Simulation summary

low-density amorphous InGaZnO4 (5.24 g/cm³), O atom (bonded to 2 In and 2 Zn at 2.05 to 2.26 Å), defect-free, melt-quenched sample 2 by DFT-r2SCAN (remark: such values missed their lab check; a learned potential made the glass) → C_Q (e²qQ/h) of ¹⁷O -3.54 MHz, quadrupole asymmetry parameter η 0.70